Calculated properties

formula & space group & system & method & result \\
\hline
monoclinic PdAu$_{4}$In & C2/m, no. 12 & (100) surface, 8.7 Å thick & r2SCAN & average nearest-neighbor distance ⟨d$_{NN}$⟩ 2.802 angstrom; separation of the film's two opposite outermost atomic planes 7.087 angstrom; minimum distance between any two atoms 2.774 angstrom \\
Ta$_{3}$Al & - & thin film exposing the (010) face, ~10 Å thick, indexed on the ordered crystal's axes, outermost Al replaced by Ga & PBEsol & average nearest-neighbor distance ⟨d$_{NN}$⟩ 2.737 angstrom; vertical height h between the lowest and highest atoms 7.112 angstrom; first-neighbor distance from a substitutional site to the film's host atoms 2.795 angstrom \\